Q: What does LDA give for SScSe in No. 2 (remark: doubtful)?
A: The electron effective mass is 0.55 mₑ.

Task: estimate the HSE06 result for a sheet of ZrSnPtS6 in Cm (2 layers).
Answer: electron effective mass 1.16 mₑ

Task: estimate the SCAN result for BaNO₂Ta in No. 74.
Answer: electron effective mass 0.35 mₑ

Q: What does r²SCAN give for BaGeAs2 in I-42d?
A: The electron effective mass is 0.33 mₑ.

Task: estimate the HISS result for a sheet of Se₂Te in No. 5 (2L).
Answer: electron effective mass 0.60 mₑ

Q: What does r2SCAN+D4 give for Te2Se in R3m (remark: doubtful)?
A: The electron effective mass is 0.13 mₑ.

Q: What does revTPSS give for AsNaSr in No. 216?
A: The electron effective mass is 0.18 mₑ.

Q: What does r²SCAN give for BaPbFeNbO6 in F-43m (remark: doubtful)?
A: The electron effective mass is 0.76 mₑ.

Task: estimate the PBEsol result for Ca3Bi3As2PSeS2 in P1.
Answer: electron effective mass 0.52 mₑ

Q: What does HLE17 give for MgPbSSe in P2/m?
A: The electron effective mass is 0.37 mₑ.

Q: What does vdW-DF-cx give for a sheet of BiCuP₂Se₆ in No. 148 (2L)?
A: The electron effective mass is 0.16 mₑ.

Q: What does HISS give for ZrTiSnS6 in R3?
A: The electron effective mass is 0.70 mₑ.

Task: estimate the rev-vdW-DF2 result for BrH₂HgN in No. 51.
Answer: electron effective mass 0.49 mₑ

Task: estimate the LDA result for ordered Si₀.₅Ge₀.₅S₂ in No. 88.
Answer: electron effective mass 0.33 mₑ

Q: What does TASK give for As₄CdSn₂Zn in No. 82?
A: The electron effective mass is 0.04 mₑ.

Q: What does MGGAC give for KBaSb in F-43m?
A: The electron effective mass is 1.13 mₑ.

Q: What does MS1 give for K2AuBr5 in I4mm (remark: doubtful)?
A: The electron effective mass is 0.58 mₑ.

Q: What does r²SCAN give for AlAs₂Ga₃PSb in No. 1 (remark: doubtful)?
A: The electron effective mass is 0.16 mₑ.

Task: estimate the LDA result for Ge₂I₆Sr in No. 12.
Answer: electron effective mass 0.47 mₑ

Q: What does r2SCAN+D4 give for digallium pentatelluride in No. 12?
A: The electron effective mass is 0.43 mₑ.

Q: What does LDA give for fluorite-type magnesium fluoride?
A: The electron effective mass is 0.49 mₑ.

Q: What does r²SCAN give for BaF₁₂Mn₂Sr in No. 166 (remark: doubtful)?
A: The electron effective mass is 3.58 mₑ.

Q: What does PBEsol give for AuHgS in No. 12?
A: The electron effective mass is 0.18 mₑ.

Task: estimate the rev-vdW-DF2 result for Al2PbBr6 in R3.
Answer: electron effective mass 1.67 mₑ